| Compound | Space group | Functional | Lightness (L*) | a* | CIE 1976 b* coordinate | Chroma C* |
|---|---|---|---|---|---|---|
| SrPdSn6 | No. 38 | r2SCAN meta-GGA | 87 | 0.00 | 2 | 2 |